First-principles data

[HSE06@PBE] barium calcium hafnium oxide (Ba7CaHf8O24) (Pm-3m): calculated minimum direct energy gap = 5.317 eV